When Tl2MgCaBr6 in R-3 is calculated with MACE-MPA-0 (machine-learned potential), the B0 is 21 GPa.
We ran MACE-MPA-0 (machine-learned potential) on Al3PdTi2 in R-3m and found that its B0 is 128 GPa.
We ran PBEsol on InBiNa2Te4 in P2/m and found that its B0 is 31 GPa.
When Heusler SnFeCo2 is calculated with HSE06, the B0 is 155 GPa.
We ran SG4 on Cd2Si2PSbAs2 in C2 and found that its B0 is 67 GPa.
We ran PBEsol on PdPtRhTa in I-4m2 and found that its B0 is 274 GPa.
We ran PBEsol on Hg3SnS4 in P-43m and found that its B0 is 53 GPa.
We ran GFN1-xTB (tight binding) on CdPb4Te5 in I4/m and found that its B0 is 75 GPa.